DFT results

[r2SCAN+rVV10] amorphous S-Ge-Te (27 at.% Ge and 23 at.% Te, balance S) (remark: a learned potential made the glass): volumetric mass density = 3.512 g cm⁻³, elastic modulus = 15.6 GPa, average CN = 2.55, average distance between bonded atoms = 2.341 Å, formation energy per atom = -0.191 eV/atom
[r²SCAN] amorphous Al50La18Si18Ta14 oxide (remark: a learned potential made the glass): calculated energy gap including band tails = 4.16 eV
[r2SCAN+rVV10] amorphous hafnium niobium barium oxide (Hf0.52Nb0.28Ba0.2O1.94) (remark: a learned potential made the glass): volumetric mass density = 6.923 g cm⁻³, elastic modulus = 91.9 GPa, mean cation coordination number = 6.36, average distance between bonded atoms = 2.244 Å, formation energy per atom = -3.42 eV/atom
[r2SCAN with HSE06's shift] amorphous boron sodium silicon oxide (B0.38Na0.34Si0.28O1.3) (remark: a learned potential made the glass): calculated optical band gap E_g from the Tauc plot = 6.29 eV, refractive index at 633 nm = 1.472
[r2SCAN with HSE06's shift] amorphous Se-Si (6 at.% Si, balance Se) (remark: a learned potential made the glass): refractive index at 1550 nm = 2.575
[r²SCAN] amorphous Ti92Nb8 oxide (remark: a learned potential made the glass): static dielectric constant = 30.7
[r2SCAN with HSE06's shift] amorphous IZO (In:Zn = 90:10) (remark: a learned potential made the glass): refractive index at 633 nm = 2.132
[r2SCAN+rVV10] amorphous B55C35H10 at 2.735 g/cm³ (remark: a learned potential made the glass): elastic modulus = 455 GPa, average CN = 4.93, average distance between bonded atoms = 1.661 Å, formation energy per atom = 0.376 eV/atom, calculated pressure = 22 GPa
[r2SCAN with HSE06's shift] amorphous As-Ge-Te-S (27 at.% Ge, 20 at.% Te and 12 at.% S, balance As) (remark: a learned potential made the glass; this method failed a lab check: Tauc gap, between like materials): calculated optical band gap E_g from the Tauc plot = 0.741 eV
[r2SCAN with HSE06's shift] amorphous S-Sb-Se-Ge (26 at.% Sb, 13 at.% Se and 12 at.% Ge, balance S) (remark: a learned potential made the glass): refractive index at 1550 nm = 2.577
[a learned potential] amorphous S-As-Ge-Ga (24 at.% As, 11.5 at.% Ge and 10 at.% Ga, balance S): volumetric mass density = 3.210 g cm⁻³, number density (ρ_N) = 38.07 atoms/nm³, mean coordination number (MCN) = 2.726
[r²SCAN] amorphous In93Zn7 oxide (remark: a learned potential made the glass): static dielectric constant = 15.5
[r2SCAN+rVV10] amorphous Si56Al22B22 oxynitride with 22% N (remark: a learned potential made the glass): volumetric mass density = 2.423 g cm⁻³, elastic modulus = 94.4 GPa, mean cation coordination number = 3.78, average distance between bonded atoms = 1.643 Å, formation energy per atom = -2.44 eV/atom
[r2SCAN with HSE06's shift] amorphous IGZO (Zn:Ga:In = 71:15:14) (remark: a learned potential made the glass): refractive index at 633 nm = 2.060
[r²SCAN] amorphous Co-Fe-Y-Si (24 at.% Fe, 18 at.% Y and 5 at.% Si, balance Co) (remark: a learned potential made the glass): volumetric mass density = 7.000 g cm⁻³, average CN = 12.0, average distance between bonded atoms = 2.724 Å, formation energy per atom = -0.0223 eV/atom
[r²SCAN] amorphous aluminum silicon lanthanum oxide (Al0.5Si0.32La0.18O1.66) (remark: a learned potential made the glass): formation energy per atom = -3.181 eV/atom
[r²SCAN] amorphous tantalum titanium lead oxide (Ta0.5Ti0.35Pb0.15O2.1) (remark: a learned potential made the glass): static dielectric constant = 23.6
[r2SCAN with HSE06's shift] amorphous Si2Sb5Te3 (remark: a learned potential made the glass; this method failed a lab check: Tauc gap, between like materials): calculated optical band gap E_g from the Tauc plot = 0.373 eV
[r²SCAN] amorphous Fe-B-Ta (15 at.% B and 12 at.% Ta, balance Fe) (remark: a learned potential made the glass): volumetric mass density = 9.187 g cm⁻³, average CN = 12.4, average distance between bonded atoms = 2.551 Å, formation energy per atom = 0.0542 eV/atom
[r2SCAN with HSE06's shift] amorphous Sb41As20Te39 (remark: a learned potential made the glass; this method failed a lab check: Tauc gap, between like materials): calculated optical band gap E_g from the Tauc plot = 0.397 eV
[r2SCAN+rVV10] amorphous boron silicon oxide (B0.51Si0.49O1.745) (remark: a learned potential made the glass): volumetric mass density = 2.064 g cm⁻³, elastic modulus = 38.6 GPa, mean cation coordination number = 3.48, average distance between bonded atoms = 1.509 Å, formation energy per atom = -2.75 eV/atom
[r2SCAN+rVV10] amorphous Se-Sb-Ge (20 at.% Sb and 14 at.% Ge, balance Se) (remark: a learned potential made the glass): volumetric mass density = 4.693 g cm⁻³, elastic modulus = 17.0 GPa, average CN = 2.57, average distance between bonded atoms = 2.511 Å, formation energy per atom = -0.176 eV/atom
[r2SCAN+rVV10] amorphous Si oxynitride with 71% N (remark: a learned potential made the glass): volumetric mass density = 2.896 g cm⁻³, elastic modulus = 201 GPa, mean cation coordination number = 4.01, average distance between bonded atoms = 1.717 Å, formation energy per atom = -1.52 eV/atom
[HSE] amorphous silicon strontium oxide (Si0.74Sr0.26O1.74) (remark: a learned potential made the glass): calculated energy gap including band tails = 5.28 eV